Calculated properties

Mg5Se2Te3 (space group C2/m, no. 12) was studied in r2SCAN, where its mass per unit volume equals 4.592 g/cc, its mean distance to the closest neighbouring atom equals 2.783 Å, its length of lattice vector a equals 12.84 Å, its lattice constant b equals 5.778 Å, its length of lattice vector c equals 9.099 Å and its angle between the a and c axes of the conventional cell equals 134.8 deg.

Within PBE, GeHf (space group Cmcm, no. 63) is found to have a mass per unit volume of 9.947 g/cc, a mean distance to the closest neighbouring atom of 2.759 Å, a length of lattice vector a of 3.816 Å, a lattice constant b of 6.602 Å, a length of lattice vector c of 6.657 Å and an average distance from the Hf site to its 10 nearest neighbors of 3.084 Å.